DFT results

formula & symmetry & method & result \\
\hline
Fe2Hf5O13 & #10 & GGA-PBE & FM stabilisation energy against the most favourable competing order -518 meV per magnetic atom \\
Zr4OsIr2Cl2 & #115 & GGA-PBE & net spin moment 0.00 Bohr magnetons per atom \\
AlHF2 & #46 & r²SCAN & net spin moment 0.00 Bohr magnetons per atom \\
TlFeF4 & P21/c & GGA-PBE & maximum magnetic moment on an individual atom 3.80 Bohr magnetons; μ_0M_s 0.00 T; FM stabilisation energy against the most favourable competing order -165 meV per magnetic atom \\
ScNi2Si2 & #139 & r²SCAN & density ρ 5.29 g/cm^3; E_hull (compound itself excluded from the hull) -36 meV per atom; E_coh 5.34 eV per atom; density of states at the Fermi level 0.68 per eV per atom \\
MnCuP & #62 & r²SCAN+rVV10 & density ρ 6.24 g/cm^3; E_hull (compound itself excluded from the hull) 6 meV per atom; E_coh 4.10 eV per atom; density of states at the Fermi level 0.02 per eV per atom \\
GeTa2O7 & #22 & GGA-PBE & calculated E_gap 2.97 eV \\
CdIn2Te2Se2 & #5 & HSE & calculated E_gap 1.55 eV \\